With r²SCAN, we obtain for LiBaGa3N4 (P2/m) a crystal density of 5.91 g/cm³, a formation energy with respect to competing phases of 41 meV atom⁻¹ and a crystal binding energy relative to isolated atoms of 4.11 eV atom⁻¹. With r²SCAN, we obtain for the (10-13) surface of LuTaB4 (P6/mmm) a workfunction of 3.86 eV. With r2SCAN+rVV10, we obtain for Cs4Te3Se2S (P1) a magnetic moment of 0.00 Bohr magnetons per atom. With r²SCAN, we obtain for ScPt2Al (P63/mmc) a crystal density of 11.32 g/cm³, a formation energy with respect to competing phases of 15 meV atom⁻¹, a crystal binding energy relative to isolated atoms of 5.98 eV atom⁻¹ and a Fermi-level density of states of 0.64 per eV per atom. With GGA-PBEsol, we obtain for Ti4ON4 (I4/m) a crystal density of 4.94 g/cm³, a formation energy with respect to competing phases of 33 meV atom⁻¹ and a Fermi-level density of states of 0.25 per eV per atom. Calculations on nickel(IV) oxide (NiO2) (Fd-3m) with r2SCAN+U yield a magnetic moment of 0.00 Bohr magnetons per atom. Calculations on lithium vanadium disulfide (LiVS2) (P63/mmc) with r²SCAN yield an enthalpy of formation of -1.33 eV atom⁻¹. Calculations on NaCuGa2Te4 (I-42m) with r²SCAN yield an average volume per atom of 30.5 A^3/atom. With r2SCAN+rVV10, we obtain for a (11-20) slab of tungsten sulfide selenide (WSeS) (R3m) a surface energy per unit area of 2.05 J/m². With r²SCAN, we obtain for magnesium germanium nitride (MgGeN2) (I-42d) a bulk modulus B_0 of 164 GPa. With an independent-particle absorption spectrum (r2SCAN, shifted to HSE06's gap), we obtain for ordered Zr0.25Ti0.75O2 (P2/c) (gap: HSE06, wavelength: 589, thickness: 500) a calculated absorption onset relative to the band gap of 0.15 eV, a RI at 589 nm of 2.39 and a refractive-index anisotropy at 589 nm of 0.180. Calculations on Pb3MgS4 (I-43m) with r²SCAN yield an ε(0) of 87.7. When AlWO4 (C2/m) is measured, the density is 7.69 g/cm³ (single crystal). With r2SCAN+U, we obtain for AlWO4 (C2/m) a crystal density of 7.67 g/cm³ and a formation energy with respect to competing phases of -18 meV atom⁻¹. Calculations on CoNi8 (I4/mmm) with r²SCAN yield an average volume per atom of 10.5 A^3/atom. Calculations on CsTi6Ge6Te6 (Fmmm) with r²SCAN yield an electron-phonon resistivity at 300 K of 25.6 μΩ-cm. With r²SCAN, we obtain for SrMo6S8 (R-3) a largest site-resolved magnetic moment of 0.16 Bohr magnetons, a μ_0M_s of 0.07 T, an absolute value of the spin polarization at E_F of 19 % and an energy advantage of parallel spin alignment over the best alternative arrangement of 5 meV per magnetic atom. With r²SCAN, we obtain for Sr8Be2GeSi5B4O28 (P1) (no spin) an average volume per atom of 12.2 A^3/atom. Calculations on Zn3Sn2P4Te (I-4m2) with HSE yield a calculated smallest valence-to-conduction band separation at the same k-point of 1.25 eV. With r2SCAN+rVV10, we obtain for Ti6Ru5OsP6 (Amm2) an enthalpy of formation of -1.08 eV atom⁻¹. Calculations on K2TaNbO6 (R3m) with r²SCAN yield a G-modulus of 51 GPa and a Young's modulus of 136 GPa. With r²SCAN, we obtain for a hexagonal Ni3Sn(0001) slab (no spin) a surface energy per unit area of 1.56 J/m². Calculations on 2H-carborundum (P63mc) (carriers: both) with a model fitted to full electron-phonon transport (PBEsol, on bands fitted to HSE06's) yield an n-type PF_max (averaged over directions, model fitted to full electron-phonon matrix elements) of 79 μW/(cm K²). With r²SCAN, we obtain for Ca2C12As (P-3m1) a crystal density of 2.77 g/cm³, a formation energy with respect to competing phases of -22 meV atom⁻¹, a crystal binding energy relative to isolated atoms of 6.84 eV atom⁻¹ and a Fermi-level density of states of 0.15 per eV per atom. With r2SCANh, we obtain for Ca7(CN2)3F8 (R-3m) a calculated smallest valence-to-conduction band separation at the same k-point of 5.23 eV and a formation energy with respect to competing phases of 10 meV atom⁻¹.